optB88-vdW//rev-vdW-DF2 predicts that the reaction RuCp2* → Ru(cyclo[CCHCHCHCH])(Cp)* + H* on Ru(0001) precovered with 10.1 O per nm² (in-plane cell area 1.59 nm²) (remark: the same calculation in rev-vdW-DF2 missed its lab check on clean surfaces' barriers; the barrier may be too low, as DFT didn't follow the whole path; any barrier to entering the layer is left out) has a transition-state energy referenced to the vapour-phase reactant of -0.84 eV. rev-vdW-DF2 gives MoCl4* → MoCl3* + Cl* on Mo(110) precovered with 10.7 O/nm² (in-plane cell area 1.12 nm²) (remark: this method missed its lab check on clean surfaces' barriers; the layer has a lower arrangement that the search missed) a transition-state energy referenced to the vapour-phase reactant of -2.86 eV and a transition-state energy relative to that on the clean surface, both referenced to the gas phase of 2.71 eV.